Computed values

1. surface reaction CH3C(O)NC_ads → CH3_ads + CNCO_ads over Co(0001): rev-vdW-DF2 (remark: not checked against measurements) energy of reaction with all species adsorbed separately 0.66 eV
2. the reaction SiF* → F* + Si* on Ni-terminated δ-Ni2Si(100) (axes b < a < c): optB88-vdW//rev-vdW-DF2 (remark: not checked against measurements; the surface itself rearranges) energy of reaction with all species adsorbed separately 0.47 eV